When Fe_Rh (7-fold site) in Nb4Rh5As5 (#5) (site fraction 1/10) is calculated with r2SCAN, the calculated largest eigenvalue gap in the neighborhood of the Fermi level is 0.460 eV and the calculated energy of the lowest unoccupied state relative to the highest occupied state is 0.460 eV.
When neutral V_Se (site 3 of 3) in PdSe6Br2 (#2) (27-site supercell) is calculated with rVV10, the calculated largest eigenvalue gap in the neighborhood of the Fermi level is 0.408 eV and the calculated energy of the lowest unoccupied state relative to the highest occupied state is 0.408 eV.